Computed values

Crystal; Space group; Case; Theory; Result
Hf2ZrB2C2; R-3m, rhombohedral; -; r2SCAN; "crystal density 10.13 g/cc; energy relative to competing phases 61 meV/atom; cohesive energy 7.59 eV atom⁻¹; electronic DOS g(E_F) 0.14 per eV per atom"
In4Ge(PF6)4Cl2; C2, monoclinic; gap: G0W0; derived from HSE06, and from the Bethe-Salpeter equation (on r2SCAN's bands, from G0W0's gap), with any spin-orbit correction; lowest bright exciton energy (incl. any SOC shift) 5.79 eV
Cr2SiO5(001) slab; I4_1/amd, tetragonal; -; r2SCAN; valence band maximum below the vacuum level 4.89 eV
half-Heusler TiPdSb; -; -; r2SCAN; electron group velocity at the Fermi surface 1.26 10⁵ m/s